We ran DFT-r2SCAN on MnPd2Sn [Fm-3m] and found that its density of states within about 0.2 eV of the Fermi level is 0.379 states/eV per atom, its mean Fermi velocity is 8.361 10⁵ m/s, its spin polarisation near the Fermi level is -9.26 % and its largest spin moment on one atom is 4.081 μB. Experiment gives it an ordered moment of 4.2 μB (for Mn).